Calculated properties

| formula | symmetry | case | theory | remark | result |
|---|---|---|---|---|---|
| amorphous Al2SiO5 with one added Rh atom | - | in the 0 charge state, mean over the most stable site of each cell | DFT-r2SCAN | this method missed its lab check; a learned potential made the glass | nearest-neighbor distance of Rh 2.10 Å |
| amorphous Zn2SiO4 with one added Rh atom | - | in the +1 charge state, mean over the most stable site of each cell | DFT-r2SCAN | this method missed its lab check; a learned potential made the glass | nearest-neighbor distance of Rh 2.05 Å |
| amorphous ZrSiO4 with one added Rh atom | - | in the +2 charge state, mean over the most stable site of each cell | DFT-r2SCAN | this method missed its lab check; a learned potential made the glass | nearest-neighbor distance of Rh 2.04 Å |
| an extra Rh atom in amorphous La2O3 | - | charge 0, mean over cells' lowest sites | DFT-r2SCAN | this method missed its lab check; a learned potential made the glass; an electronic state is unsure | nearest-neighbor distance of Rh 2.06 Å |
| Pt | Fm-3m | Rh on Pt's site at the 1/2⟨110⟩ 60° dislocation, Burgers vector 1/2⟨110⟩, line along ⟨110⟩, glide plane (111), one defect per 8.3 Å of line | DFT-PBEsol | - | shortest bond length of Rh at the dislocation core 2.69 Å; Löwdin Q(Rh), core site 0.10 e; lowest-energy site to core center distance 5.8 Å; excess Voronoi volume of its most stable site in the clean dislocation core -1.1 % |
| amorphous Si4O5N2 with one added Rh atom | - | in the +3 charge state, mean over the most stable site of each cell | DFT-r2SCAN | this method missed its lab check; a learned potential made the glass | nearest-neighbor distance of Rh 1.92 Å |